| Compound | Symmetry | Method | Formation energy [eV/atom] |
|---|---|---|---|
| potassium titanium fluoride (KTi2F7) | I4/mmm | r2SCAN | -3.52 |
| As2BCu3Mn3 | P-62m | r2SCAN | -0.12 |
| LiSr2AlSi2 | Ibam | r2SCAN | -0.49 |
| ZnIn2At4 | P21 | r2SCAN+rVV10 | -0.40 |
| Ba-Sn compound BaSn6 | Cmcm | r2SCAN | -0.23 |
| F4MnNa4O | R3m | r2SCAN | -2.72 |
| barium bismuth fluoride (BaBiF6) | Cmme | r2SCAN | -2.97 |
| Mo2Ni3O11Te | C2/m | r2SCAN+U | -1.60 |